Crystal; Space group; Functional; Calculated bandgap energy [eV]
BaNi4Ga2; #136; r2SCAN; 0.00
LaTiSn3; P63/mmc; r2SCAN; 0.00
MnAl6Si4O19; #11; HSE06; 2.85
CaSbO2Br; #11; HSE06; 4.19
Pt4Cu3Sb; #139; HSE06; 0.00
C12H10B2N2O2; #14; r2SCAN+rVV10; 3.36
Sr7Ir4O19; P-1; HSE06; 1.89
Y2Ir3Si; #194; r2SCAN; 0.00